diamond cubic Si [Fd-3m], In on Si's site next to interstitial Fe, charge 0, spin 3/2, about C2v symmetry, nucleus: In with 4 Si at 2.51 to 2.62 Å and 1 Fe at 2.74 Å, part of the defect, 2.74 Å from the atom with the most spin | HSE06 | net unpaired spin inside the atomic Voronoi polyhedron 0.046 electrons | Np↑ − Np↓ in the atom's PAW sphere 0.050 electrons | atomic d spin population ρd (PAW sphere) -0.003 electrons
isolated neutral N–Na atom pair, lowest electronic state found, classical scattering by the repulsive part of the potential, by centre-of-mass energy | scalar-relativistic CCSD(T) (remark: not checked against measurements) | cross section for momentum transfer at an energy of 100 eV 1.61 Å² | cross section for momentum transfer at an energy of 300 eV 0.829 Å² | cross section for momentum transfer at an energy of 1000 eV 0.350 Å² | cross section for momentum transfer at an energy of 3000 eV 0.123 Å²
amorphous SiO2 with 4.1×10¹⁴ OH/cm², MoCl5 adsorbed on a full inhibitor layer of (tert-butyl)(dimethylamino)dimethylsilane (bound by SiMe2(tBu)(NMe2) + H* → SiC6H15* + C2H7N; 2.1 per nm²), less one molecule per cell,, 1.45 nm² cell | r2SCAN+rVV10 (remark: one patch of a glass that a learned potential made; the slab has a lower form) | nearest-neighbour distance from the molecule's Cl to surface H 2.56 Å | nearest-neighbour distance from the molecule's Mo to surface O 2.24 Å | z-position of the precursor Mo relative to the top heavy atom of the undisturbed layer -1.8 Å | Q_Bader(adsorbate) -0.08 e
[Pt(C6H5N3)(H2O)3]²⁺ in aqueous solution, square planar, singlet, ligand bound by 1 ring N, protonated at ring N; ligand, in any protonation state: benzotriazole | B3LYP-D4/C-PCM with 12 explicit outer waters | dav(Pt–N_ring) 1.985 Å | average Pt–OH₂ bond length 2.048 Å | total number of HBs donated to the outer solvating waters 7 | number of H-bonds accepted from outer-shell waters 2
the gas-phase dissociative ionization e⁻ + AlMe3(OMe2) → AlMe2(OMe2) + CH3⁺ + 2 e⁻ | r2SCAN-D4//ωB97X-D3(BJ) (remark: not checked against measurements) | thermochemical threshold Eth(0 K) 13.54 eV
InF3(01-12), reaction In* + 3 F* + 3 SiBr4(g) → In vacancy + InBr3(g) + 3 SiFBr3(g) at a top In atom (originally bonded to 6 F), 1.17 nm² cell | r2SCAN+rVV10 (remark: this method missed its lab check on which materials etch) | overall reaction energy, normalized per atom removed 0.93 eV
substitutional N on the O site in amorphous In-Ga-O (In:Ga = 1:5), at an O site originally bonded to Ga at 1.85 Å, Ga at 1.90 Å, Ga at 1.91 Å, Fermi level at the conduction band minimum, against ½N2 and ½O2 | DD-PBE0 (remark: a learned potential made the glass; not checked against measurements, and a related check on crystals missed; a single hole may be bound too weakly; one site in one model) | formation energy at charge 0 4.43 eV
the gas-phase ion-pair formation e⁻ + AgCl(CO) → Ag(CO)⁺ + Cl⁻ + e⁻ | r2SCAN-D4//ωB97X-D3(BJ) (remark: not checked against measurements) | thermochemical threshold Eth(0 K) 7.53 eV
wurtzite GaN co-doped with Sr (25% of cation sites) and Hf (25% of cation sites), stress-free, one quasi-random Ga24Sr12Hf12N48 cell, single domain | r2SCAN+rVV10 (remark: this method missed its lab check) | d33,f piezo coefficient of a clamped thin film (c-axis direction) 12.35 pm/V
gas-phase dissociative ionization e⁻ + SbH2(vinyl) → SbH2 + C2H3⁺ + 2 e⁻ | r2SCAN-D4//ωB97X-D3(BJ) (remark: not checked against measurements) | thermochemical threshold Eth(0 K) 11.26 eV
Al [Fm-3m], vanadium replacing aluminum at the pure edge (1/2)⟨110⟩ dislocation, Burgers vector 1/2⟨110⟩, line along ⟨112⟩, glide plane (111), one defect per 9.8 Å of line | PBEsol (remark: the same calculation in r2SCAN missed its lab check; only the best place tried, as it's hardly bound or is repelled) | binding energy to the dislocation (positive = attractive) 0.01 eV
isolated neutral B–C atom pair, lowest electronic state found, head-on collision, by centre-of-mass energy | scalar-relativistic MP2 (remark: not checked against measurements; less sure, as one determinant describes the pair poorly) | distance of closest approach at 10 eV 0.896 Å | distance of closest approach at 30 eV 0.734 Å